Simulation summary

compound	space group	case	theory	result
Ga8O18B4	Cm	-	r²SCAN	lattice thermal conductivity along a at 300 K by the Boltzmann equation in r2SCAN 4.73 W/(m K); lattice thermal conductivity along b at 300 K by the Boltzmann equation in r2SCAN 7.26 W/(m K); lattice thermal conductivity along c at 300 K by the Boltzmann equation in r2SCAN 4.36 W/(m K); free path beyond which half of the heat is carried at 300 K by the Boltzmann equation in r2SCAN 52.8 nm; mean lattice thermal conductivity with one isotope of each element at 300 K by the Boltzmann equation in r2SCAN 5.36 W/(m K); share of the heat-carrying phonons' scattering that is by four-phonon collisions at 300 K by the Boltzmann equation in r2SCAN 7.3 %
AlY4N3	P63/mmc	-	Meep, on r²SCAN	wire-grid extinction ratio at 365 nm 12.5 dB; wire-grid transmittance at 365 nm 68 %
Co12Ti2P7	P-6	-	r²SCAN	net magnetic moment 0.35 μB/atom
Ga2MgS4	R-3m	temperature: 300, carriers: electrons, doping: 19	phonons at Γ and the response to a field (r²SCAN+rVV10)	static permittivity, as AMSET was given it 8.7; polar phonon's effective energy 39 meV
Sb8Te3	R-3m	-	r²SCAN+rVV10	bulk modulus 36 GPa
α-quartz-type GaAsO4	-	-	HSE	computed least direct gap 5.45 eV
AlY	Cmcm	-	r²SCAN, from the Fermi surface	mean plasma frequency 3.23 eV
Ir3B2	Fdd2	(100) facet	r²SCAN	surface energy 1.97 J/m2